First-principles data

According to HSE06@PBE, NbO4Y (space group I-4m2) (at a pressure of 12 GPa) has a calculated minimum direct band gap of 4.419 eV. When NbO4Y (C2/c) at ambient pressure is measured, the optical gap is 4.1 eV (absorbance spectrum).
At the PET-OMAD-S (machine-learned potential) level, Ru2Si3WZr3 (space group Amm2) (+1.5% (001) biaxial strain) shows an E_strain of 7.126 meV per atom and an avg. in-plane stress (+ = tension) of 4.716 GPa.
According to DFT (r2SCAN), SnGeSi (space group P3m1) (-3% uniaxial strain along [11-20], other dimensions held) has an electronic density of states near the Fermi level (within about 0.2 eV) of 0.023 states/eV per atom, an E_strain of 9.598 meV per atom and an axial stress under uniaxial loading (tensile positive) of -4.108 GPa.
At the DFT (PBEsol) level, BaCaNbO6Zr (space group F-43m) shows a calculated density of 5.589 g/cm3, an average nearest-neighbor distance ⟨dNN⟩ of 2.187 angstrom, a lattice constant a of 8.162 angstrom and an average of the 12 shortest interatomic distances from the Ca site of 2.886 angstrom.